{"compound": "C3H3N3S3", "space_group": "P-1", "system": "at 2 GPa", "method": "rVV10", "calculated minimum direct energy gap [eV]": 1.756}
{"compound": "Ca₂C", "space_group": "Fm3̄m, cubic", "method": "DFT-HSE06", "calculated minimum direct energy gap [eV]": 0.831}
{"compound": "In₂GaAl₅N₈", "space_group": "Cm, monoclinic", "method": "GW (G0W0@r2SCAN)", "calculated minimum direct energy gap [eV]": 3.391}
{"compound": "Sn₂TeO₅", "space_group": "P4̄2₁c, tetragonal", "method": "LAK", "calculated minimum direct energy gap [eV]": 1.336}
{"compound": "CsNaBi₂Ti₄O₁₂", "space_group": "Amm2, orthorhombic", "method": "DFT-r2SCAN", "calculated minimum direct energy gap [eV]": 2.951}
{"compound": "HfAl₂F₈", "space_group": "C2/m, monoclinic", "system": "+2% biaxial strain in the (010) plane", "method": "GW (G0W0@HSE06)", "calculated minimum direct energy gap [eV]": 6.738}
{"compound": "LiC₂O₂", "space_group": "C2/m, monoclinic", "method": "DFT (LDA)", "calculated minimum direct energy gap [eV]": 2.440}
{"compound": "LiMgAsO₄", "space_group": "I4̄, tetragonal", "method": "HSEsol", "calculated minimum direct energy gap [eV]": 6.348, "hole effective mass (harmonic mean over directions) [m₀]": 4.049}